{"compound": "Ag1 Se4 Sr2 Y1", "space_group": "P2/m, #10", "method": "r2SCAN+rVV10", "lattice vibrational free energy at 50 K [meV atom⁻¹]": 20, "lattice vibrational free energy at 100 K [meV atom⁻¹]": 13, "lattice vibrational free energy at 200 K [meV atom⁻¹]": -15, "lattice vibrational free energy at 298 K [meV atom⁻¹]": -55, "lattice vibrational free energy at 600 K [meV atom⁻¹]": -221, "lattice vibrational free energy at 1000 K [meV atom⁻¹]": -500}